First-principles data

DFT (LDA) gives MgMnAu2 (P4/mmm) a net magnetic moment of 0.99 μB per atom.

DFT-PBEsol predicts that NbVO4 (Pbcn) has a net magnetic moment of 0.33 μB per atom.

HSE06+SOC predicts that a two-dimensional (2D) nanosheet of CrGe2F6 (P-1) (1 layer) has a net magnetic moment of 0.44 μB per atom.

vdW-DF2 gives the CoIr3Ru(100) surface (C2/m) (9.7 Å film) a net magnetic moment of 0.34 μB per atom.

DFT-r2SCAN predicts that the Ni8PtCo2(100) surface (C2/m) (18.4 Å film) has a net magnetic moment of 0.92 μB per atom.

DFT-HSE06 predicts that a (111)-cut slab of WNb (about 7 Å thick, with V for the outermost Nb) has a net magnetic moment of 0.71 μB per atom.

DFT-PBEsol predicts that Co6Ir2CuRu6 (Cm) (remark: not the ground state) has a net magnetic moment of 0.43 μB per atom.

DFT-HSE06 predicts that the (100) surface of LiEuO2 (Pnma) (5.6 Å film) has a net magnetic moment of 1.50 μB per atom.

DFT-r2SCAN predicts that the (10-10) surface of Mg2Eu (P63/mmc) (10.8 Å film) has a net magnetic moment of 2.52 μB per atom.

TASK predicts that the Al2FeMn(100) surface (I-4m2) (3.6 Å film) has a net magnetic moment of 1.32 μB per atom.

PBEsol+SOC predicts that Ni3Co (C2/m) has a net magnetic moment of 0.87 μB per atom. Experimentally, Ni3Co (Fm-3m) has a saturation moment per atom of 0.9 μB (extrapolated to 0 K and infinite field, magnetic induction).

PBEsol+SOC gives a (111)-cut slab of Pt3Co (about 11 Å thick) a net magnetic moment of 0.69 μB per atom.

DFT-HSE06 gives the (001) surface of VAu8 (I4/mmm) (6.0 Å film) (remark: not the ground state) a net magnetic moment of 0.34 μB per atom.

DFT-PBEsol predicts that the (100) surface of EuAu2Ge2 (I4/mmm) (4.4 Å film) has a net magnetic moment of 1.40 μB per atom.

DFT-r2SCAN gives the scheelite-type europium vanadate(001) surface (5.7 Å film) a net magnetic moment of 1.00 μB per atom.

DFT-HSE06 predicts that the Sn4CoFe(100) surface (I422) (6.3 Å film) has a net magnetic moment of 0.55 μB per atom.

DFT-r2SCAN gives the elpasolite cesium sodium iron chloride(110) surface (10.9 Å film) a net magnetic moment of 0.50 μB per atom.

optB86b-vdW+SOC predicts that the Pt6Cr2B(111) surface (Fm-3m) (4.6 Å film) has a net magnetic moment of 0.70 μB per atom.

DFT-r2SCAN gives the CoRhCaP2(100) surface (I-4m2) (5.8 Å film) a net magnetic moment of 0.01 μB per atom.

DFT-PBEsol predicts that the AlFeMnNb(110) surface (F-43m) (4.2 Å film) has a net magnetic moment of 0.73 μB per atom.

DFT-PBEsol gives a (10-10)-cut slab of Zn3NiZr2 (about 9 Å thick (on the ordered crystal's own axes), with Hg for the outermost Zn) a net magnetic moment of 0.10 μB per atom.

DFT-PBEsol gives the (110) surface of WMo2Co2 (I4mm) (4.4 Å film) a net magnetic moment of 0.00 μB per atom.

DFT-PBEsol predicts that the PdPt4Fe(110) surface (P4/mmm) (5.8 Å film) has a net magnetic moment of 0.66 μB per atom.

DFT-HSE06 predicts that Ni6AgCu (P-1) has a net magnetic moment of 0.67 μB per atom.